Computed values

formula & space group & system & functional & remark & result \\
\hline
rhombohedral ordered GaAs0.4Sb0.6(11-20) & R3m, No. 160 & 4.2 Å thick film & PBE & doubtful: it includes the strain energy of another functional's geometry & E_surf 0.34 J m-2 \\
trigonal Ge2ScGaTe5 & P3m1, No. 156 & - & LDA & - & density of states N(E) averaged over approximately E_F ± 0.4 eV 0.352 states/eV per atom \\
monoclinic Co2AgPd & P2/m, No. 10 & - & WC & - & density of states N(E) averaged over approximately E_F ± 0.4 eV 1.180 states/eV per atom; DOS spin polarization near E_F -76.41 %; largest on-site spin moment 1.833 μB \\
hexagonal Nb2CN & P-6m2, No. 187 & Sb at the Nb position, 12.5% Sb-doped & revTPSS & doubtful & density of states N(E) averaged over approximately E_F ± 0.4 eV 0.464 states/eV per atom \\
Ge3Si2C & Imm2 & - & LDA & - & density of states N(E) averaged over approximately E_F ± 0.2 eV 0.064 states/eV per atom; shear modulus (VRH average) 73.57 GPa; Young's modulus (Voigt–Reuss–Hill average) 178.6 GPa \\
InAlGaN3 & Cm & - & PBE & - & hole effective mass m_h* harmonically averaged over directions 0.476 m_e; enthalpy of mixing ΔH_mix from the Cm end members InAl2N3 and InGa2N3 0.812 meV atom⁻¹ \\
trigonal GaAl2SbAs2(11-20) & P3m1, No. 156 & 4.2 Å thick film & rev-vdW-DF2 & - & E_vac − E_CBM 3.82 eV \\
orthorhombic Au3Bi(100) & Pmmn, No. 59 & 4.6 Å thick film & RPBE & - & vacuum work function 4.95 eV \\
trigonal AuGaTe2(11-20) & P3m1, No. 156 & 6.6 Å thick film & LDA & - & calculated band gap E_g 0.36 eV \\
TiS2 & - & In at the Ti position in a sheet, 1 of 12 replaced & LDA & - & calculated E_gap (HOMO-LUMO) 0.000 eV \\
NiZnAl4 & I422 & Fe substituting for Ni, 1 in 4 & r²SCAN & - & density of states N(E) averaged over approximately E_F ± 0.4 eV 0.373 states/eV per atom \\
monoclinic In3Se2S & Cm, No. 8 & atomically thin sheet, number of layers: 2 & PBE+D3(BJ) & - & energy of cleavage 0.31 J m-2 \\